DFT results

Al interstitial in a-Si4O5N2, charge +2, Fermi level at mid-gap, mean over cells' lowest sites | r2SCAN+rVV10 on r2SCAN geometries (remark: not checked against measurements; a learned potential made the glass; charge or spin leaves the guest in some cells) | solution energy with respect to elemental bulk Al: 2.02 eV | dissolution energy with respect to a free Al atom: -1.72 eV
one Ru interstitial in FSG (SiOF) with 7% F, charge +2, Fermi level at mid-gap, mean over cells' lowest sites | r2SCAN+rVV10 on r2SCAN geometries (remark: not checked against measurements; the glass is a bond-switching model) | solution energy with respect to elemental bulk Ru: 6.53 eV | dissolution energy with respect to a free Ru atom: -0.14 eV
Al3Sc (space group Pm-3m), Au on Sc's site, rich limits set by the pure elements or spontaneous vacancies, ignoring other compounds | optB86b-vdW on r2SCAN geometries (remark: not checked against measurements) | defect formation energy of dissolved Au, Al-rich chemical potentials, bulk Au reference: 0.49 eV | defect formation energy of dissolved Au, Sc-rich chemical potentials, bulk Au reference: 2.41 eV
CH2-bridged OSG (SiCOH) with CH2 at 25% of the bridging sites (modeled as Si32C16O48H32), one Cl2 molecule, at one cell's lowest site, centred 3.25 Å from the nearest atom of the undisturbed glass, closest contact Cl to O 2.90 Å | rev-vdW-DF2 on r2SCAN+rVV10 geometries (remark: not checked against measurements; the glass is a bond-switching model; for the intact gas, which may also react with the glass) | E_sol (vs. free gas, < 0 if bound): -0.63 eV